Calculated properties

compound	case	theory	remark	result
diamond cubic Si	B-Cu pair (B_{Si}–Cuᵢ), charge 0, C3v symmetry, local vibrational mode: the only one found about its light atoms	DFT (r2SCAN)	further local modes may be missing	harm. freq. 701 cm^-1; harmonic wavenumber for a supercell of 64 lattice sites with single-k-point sampling 683 cm^-1; harmonic wavenumber ν̃ after ¹¹B → ¹⁰B isotope substitution of the defect boron atom 732 cm^-1; wavenumber ν̃ in the harmonic approximation (Si-30 replacing one Si-28 atom 2.06 Å away from the defect's B) 699 cm^-1
bare α-quartz SiO2(0001), closed by siloxane bridges	band of the antisymmetric Si-O stretch of O bonded to Hf and two Si (the lower in wavenumber of 2 such; one mode per cell) at the reacting site after the step HfCl4 → HfCl3* + Cl*, 1.4 nm² cell	rev-vdW-DF2	such values missed their lab check in r2SCAN+rVV10; the product may have lower forms	harm. freq. 963 cm^-1